* monoclinic K2USnSe4 (P2/m): r2SCAN+rVV10 energy of formation -1.32 eV/atom
* Cu4Au3Zn (Immm): r²SCAN unscreened plasma energy of free electrons 7.44 eV, least unscreened plasma energy over polarisations 7.29 eV, plasmonic quality −ε1/ε2 at 633 nm 1.8, sunlight absorbed by an opaque piece 21 %, daylight through a 10 nm film 42 %, width of hyperbolic range 0.00 eV
* orthorhombic Na2LiGaP2 (Cmce): r²SCAN quadrupole coupling size (Ga) 1.35 MHz, highest NQR line (Ga) 0.679 MHz
* monoclinic Rh2BiSb (P2_1/c): r²SCAN plasma frequency 4.12 eV, rms Fermi velocity 5.47 ×10⁵ m/s, resistivity times mean free path 17.1 ×10⁻¹⁶ Ω m², lowest plasma frequency 3.69 eV, highest plasma frequency 4.55 eV, resistivity times mean free path along best axis 13.7 ×10⁻¹⁶ Ω m²
* Y2CoPtO6 (P21/c): r2SCAN+U gap slope with pressure 8.4 meV/GPa, calculated gap slope with log volume -1.53 eV, calculated least direct gap slope with log volume -2.10 eV, log moment slope with log volume -0.01, hydrostatic bulk modulus 182 GPa
* monoclinic RaYBr5 (C2/c): r2SCAN+rVV10 electrons per atom (filled shells, Y 4d) 1.6, electrons per atom (filled shells, Br 4p) 5.5, band centre from the valence band top (filled shells, Br 4p) -1.88 eV
* trigonal La2PdPt3Ga2 (P3m1): r²SCAN width of hyperbolic range 0.00 eV, mean interband ε2 from 800 to 2500 nm 37
* orthorhombic CaSb2 (Cmcm): r2SCAN+rVV10 volume 28.1 Å³/atom
* cubic TiCoNiGa (F-43m): r²SCAN absorption of a small sphere in water (400 to 700 nm) 8.8 μm²/μm³, absorption of a small sphere in water (700 to 1350 nm) 2.9 μm²/μm³
* tetragonal Rb2KFeOF5 (I4mm): r2SCAN+U nearest neighbours (Fe–O) 1.66 Å, nearest neighbours (Fe–F) 1.90 Å, nearest neighbours (K–F) 2.50 Å, nearest neighbours (Rb–F) 3.07 Å
* CaBiFe2O6 (R3): r2SCAN+U bulk modulus 142 GPa
* rhombohedral Pt5Cu3 (R-3m): r²SCAN colour CIELAB (L*) 87, colour CIELAB (a*) 1, colour CIELAB (b*) 5, colour CIELAB (C*) 5
* orthorhombic Li2SiAs2 (Ibam): r²SCAN electron density of states mass 0.40 m_e, effective density of conduction states at 300 K 6.3e+18 per cm³, distance to the next conduction band 2.14 eV, hole mass 0.95 m_e, hole density of states mass 1.4 m_e, effective density of valence states at 300 K 4.1e+19 per cm³
* orthorhombic NdTe3 (Cmcm): r2SCAN+rVV10 shear modulus 24.7 GPa, Young's modulus 62.5 GPa, Poisson ratio 0.27, density 6.99 g/cm³, hydrostatic bulk modulus 40.2 GPa, universal anisotropy index 1.9
* tetragonal LaAs2 (I4_1/amd): r²SCAN energy of formation -1.15 eV/atom
* triclinic CoP3O9 (P-1): r2SCAN+U shifted to the HSE06 gap calculated onset above band gap 0.02 eV, onset of direct absorption at 10 per μm 2.79 eV, direct absorption at 589 nm 0.00 per μm, efficiency of an ideal solar cell 0.5 μm thick by direct absorption 8.2 %
* hexagonal Y4InC2S (P-6m2): r²SCAN absorption of a small sphere in water (400 to 700 nm) 20 μm²/μm³, absorption of a small sphere in water (700 to 1350 nm) 6.7 μm²/μm³
* trigonal Rh3Zn2Ge (P-3m1): r²SCAN plasma frequency 4.46 eV, rms Fermi velocity 6.76 ×10⁵ m/s, resistivity times mean free path 19.5 ×10⁻¹⁶ Ω m², lowest plasma frequency 3.22 eV, highest plasma frequency 4.97 eV, resistivity times mean free path along best axis 16.5 ×10⁻¹⁶ Ω m²
* ZrCuZn2 (Cmcm): r²SCAN nearest neighbours (Cu–Zn) 2.47 Å, nearest neighbours (Zr–Cu) 2.72 Å
* tetragonal TiTaMn2 (P4/mmm): r²SCAN states at the Fermi level per eV per atom of its element (Ti 3d) 0.28, states at the Fermi level per eV per atom of its element (Ta 5d) 0.19, states at the Fermi level per eV per atom of its element (Mn 3d) 0.61
* orthorhombic Cs4SeF2 (Cmcm): r2SCAN+rVV10 mean Bader charge (Cs) 0.81 e, mean Bader charge (Se) -1.45 e, mean Bader charge (F) -0.89 e
* monoclinic SrAgScS3 (P2_1/m): r2SCAN shifted to the HSE06 gap refractive index at 589 nm (at 34° from a) 2.65, refractive index at 589 nm (along b) 2.73, refractive index at 589 nm (at 50° from c) 2.76
* Ba2CoTaO6 (I4/mmm): r2SCAN+U sizes of spin moments (with spin-orbit coupling, Co) 2.98 μB
* tetragonal CaFe4Ge6 (I-42m): r²SCAN energy of formation -0.06 eV/atom